F occupying the oxygen site in underdense a-InGaZnO$_{4}$ (ρ = 5.53 g cm⁻³) (at an O site originally bonded to In at 2.13 Å, In at 2.16 Å, In at 2.22 Å, In at 2.34 Å) was studied in DD-PBE0 (remark: a learned potential made the glass; not checked against measurements; one site in one model; the ion has left its site, so it's more like an interstitial near a neutral vacancy; includes a lasting rearrangement of the glass), where its (1+/1−) defect level below the bottom of the conduction band equals 0.36 eV.
neighbouring Ge_B + V_N pair in unsupported monolayer h-BN was studied in dielectric-dependent range-separated hybrid r2SCAN (remark: the conduction band edge is a weakly bound state; a charge is only barely stable; such values missed their lab check), where its (2+/1+) defect level below the bottom of the conduction band equals 7.66 eV.